Computed values

Compound  Symmetry  Theory  V/N [Å^3/atom]
YAu2Sn  #225  DFT (LDA)  20.2